| compound | symmetry | case | theory | result |
|---|---|---|---|---|
| tetragonal Ag2CuAsSe4 | I-4 | - | r2SCAN meta-GGA | lattice constant a 5.974 Å; lattice constant c 10.91 Å |
| Ta2CrS5Se | Cm | - | r2SCAN+D3(BJ) | lattice constant a 5.726 Å; lattice constant b 9.883 Å; lattice constant c 6.442 Å |
| KAgRuCl6 | P312 | Se substituting for Cl, 5.56% Se | r2SCAN meta-GGA | lattice constant a 6.618 Å; lattice constant c 6.679 Å; mean distance from the doped site to its nearest neighbour 2.293 Å; change in volume per atom -0.251 % |
| monoclinic ordered Sn0.4375Ge0.125Si0.4375 | P2 | - | r2SCAN meta-GGA | lattice constant a 5.957 Å; lattice constant b 5.988 Å; lattice constant c 11.89 Å |